Calculated properties

compound; space group; functional; result
trigonal TaMoInC; P3̄m1; MACE-MPA-0 (machine-learned potential); bulk modulus 174 GPa
trigonal MgSn₂Te₃; P3̄m1; r2SCAN meta-GGA; density of states within about 0.2 eV of the Fermi level 0.015 states/eV per atom
CdZn3Se4; Pm; r2SCAN meta-GGA; volume 24.2 Å³ per atom
tetragonal ThCl₄; I4₁/amd; GGA-PBEsol; static dielectric constant 10.0